Computed values

According to HSE06+D3(BJ), an atomically thin sheet of V<sub>2</sub>CS<sub>2</sub> (P-3m1) (layer count 2) has a DOS within ~0.2 eV of E<sub>F</sub> of 0.249 states/eV per atom.